Calculated properties

At the r2SCAN level, an In atom (bonded to 5 O; to 6 O without the defect; 2.57 Å from the defect) at an O vacancy holding two H (charge 0; as two H on metals; the missing O was bonded to 2 In, 1 Ga and 1 Zn; nearest metals Ga at 1.7 Å, Zn at 2.0 Å, In at 2.2 Å, In at 2.6 Å and Zn at 3.3 Å) in InGaZnO4 quenched into the amorphous state at 3 K ps⁻¹ (remark: not checked against measurements; a learned potential made the glass; with the core hole its sign may differ) shows an initial-state In 1s binding-energy shift (relative to its element's mean in the defect-free film) of 0.38 eV and an initial-state In 1s binding-energy shift (relative to the same atom without the defect) of 0.22 eV.
At the transition-state theory on HSE06-D3(BJ)//r2SCAN+rVV10 level, the reaction HfCl4 → HfCl3* + Cl* (opening one of the surface's Si-O bonds) on amorphous SiO2 with 4.1 F per nm² (1.45 nm² cell, gas at 10 Pa) (remark: r2SCAN+rVV10 missed its lab check on sticking probabilities; one patch of a glass that a learned potential made; the slab has a lower form; with estimated vibrations) shows a log10 of the rate constant of the reaction from the adsorbed state in s⁻¹ (250 °C) of 0.0.
At the optB88-vdW//rev-vdW-DF2 level, the CH3CCH adsorbate on the Al/Co-terminated CoAl(110) facet (remark: the same calculation in rev-vdW-DF2 missed its lab check) shows an adsorption energy (negative if bound) of -2.78 eV and a formation energy (against CH4(g) and H2(g)) of 1.99 eV.
According to HSE06 ΔSCF on r2SCAN+rVV10 geometries, a Cl atom (bonded to Mo; one of 2 alike) of intact adsorbed MoOCl4 on Al2O3(0001) (α phase, clean surface) (coverage 0.73 per nm²) (remark: its lab check passed, but had no case like this; partly dissociated, with a bond stretched by over 18%; a bond of the surface opens; less sure, as electrons probably drifted into a level that the hole pulls down; a charge-transfer final state, so the main line may lie higher) has a core-level Cl 2p3/2 binding energy (from the vacuum level of the adsorbate-free surface, calibrated to one measured line) of 204.39 eV.
According to B2GP-PLYP-D3(BJ)//ωB97X-D3(BJ), the gas-phase dissociation BHEt2 → BHEt + C2H5 (remark: not checked against measurements) has a bond dissociation energy at 0 K of 4.19 eV.
At the ωB97M(2)//PBE0-D3(BJ) level, the gas-phase reaction Rh(hfac)(C2H4)2 + H2 → RhH(C2H4)2 + Hhfac (hfac: hexafluoroacetylacetonato) (remark: not checked against measurements) shows a reaction enthalpy at 298 K of 169.7 kJ/mol.
According to r2SCAN+rVV10 on rescaled rev-vdW-DF2 geometries, a substitutional S impurity at a lattice site 0.7 Å beneath the (10-10) surface of Ru (S relaxes off the site) (remark: the same calculation in rev-vdW-DF2 missed its lab check on pure metals) has a substitution energy (S taken from gaseous H2S minus H2, Ru returned to solid Ru) of -1.38 eV and a segregation energy (from the like site 4.6 Å deep, negative if this site is favored) of -3.49 eV.
According to ωB97M-V/C-PCM//B3LYP-D4, the aqueous cleavage of the Si-Si bond of Si(OSiH3)2(SiH3)-SiH3 (a cluster model of silicon under its native oxide) by HF (3 further explicit waters, etchant at 1 mol/L, associative path) (remark: this method missed its lab check) has a Gibbs energy barrier at 25 °C (largest rise from the reactants or any minimum reached first) of 94.5 kJ/mol and a log10 of the Eyring rate per bond in s⁻¹ (25 °C, 1 mol/L of etchant) of -3.8.
At the LAK + Boltzmann transport with a constant relaxation time level, orthorhombic Ni3Lu2Si5 (Ibam) (r2SCAN structure, axes c < a < b) (remark: the same calculation in r2SCAN missed its lab check on Hall coefficients for a constant mean free path) shows an ordinary weak-field Hall coefficient at 295 K (negative if electron-like) (field along a) of 10.4 ×10⁻¹⁰ m³/C, an ordinary weak-field Hall coefficient at 295 K (negative if electron-like) (field along b) of 8.86 ×10⁻¹⁰ m³/C, an ordinary weak-field Hall coefficient at 295 K (negative if electron-like) (field along c) of 13.6 ×10⁻¹⁰ m³/C and an ordinary weak-field Hall coefficient at 295 K (negative if electron-like) (averaged over directions) of 11.0 ×10⁻¹⁰ m³/C.
At the HSE06+rVV10 on r2SCAN+rVV10 geometries level, free-standing monolayer 1H-MoS2 with one S vacancy in the upper face, at 4% biaxial tension (in a periodic sheet of 80 atoms) shows a highest filled level relative to the vacuum (upper face) of -6.14 eV and a lowest empty level relative to the vacuum (upper face) of -5.00 eV.
According to r2SCAN, Mo (Im-3m) (in shear on (110) along [001], other stresses relaxed) has a shear modulus (at small strain) of 100 GPa.
According to HSE06, interstitial Co in diamond cubic Si (Fd-3m) (charge +1, spin 1, about Td symmetry, nucleus: Si with 4 Si at 2.35 to 2.36 Å, 4.78 Å from the atom with the most spin, mean of 4 alike) (remark: the isotropic part lacks core polarization) has an isotropic ²⁹Si hyperfine coupling a of 2.61 MHz and an axial ²⁹Si hyperfine coupling b (A∥ = a + 2b) of 0.04 MHz.
According to r2SCAN, pseudomorphically strained Al0.25Ga0.75As layer on GaAs(001) (interface 1) (remark: the alloy is an ordered stand-in; not checked against measurements) has a conduction band offset (CBM of Al0.25Ga0.75As less that of GaAs) of 0.21 eV.
At the ωB97X-D3(BJ) level, gaseous InH shows a dipole moment of 0.60 D.
At the r2SCAN level, Si segregated at the Σ9 (114)[1-10] symmetric tilt grain boundary in fcc Ir (one solute atom per 1.25 nm²) (remark: only its sign was checked against measurements; the parted cell's thin grains changed as it relaxed) shows a Rice-Wang change in the work of separation per solute atom (negative if embrittling) (solute at its most stable site on either fracture surface) of -0.95 eV and a change in the work of separation per area (solute at its most stable site on either fracture surface) of -0.12 J/m².
According to optB88-vdW//r2SCAN+rVV10, tetrakis(dimethylamido)hafnium adsorbed on a full inhibitor layer of acetic acid (bound by AcOH + NH2* → C2H3O2* + NH3; 4.3 per nm²) on amorphous Si3N4 film surface with NH2 and NH site densities of 4.3 and 4.3 nm⁻², respectively (1.16 nm² cell) (remark: not checked against measurements; one patch of a glass that a learned potential made; the slab has a lower form) has a molecular adsorption energy (negative if bound) of -1.09 eV.